Calculated properties

Compound	Functional	Remark	ΔH_298K of dissociation [kJ/mol]
the gas-phase reaction [InH2(SH)]2 → 2 InH2(SH)	r2SCAN-D4//PBE0-D3(BJ)	not checked against measurements	142.0
gas-phase reaction [Ba(OMe)2]2 → 2 Ba(OMe)2	CCSD(T)//PBE0-D3(BJ)	not checked against measurements	208.3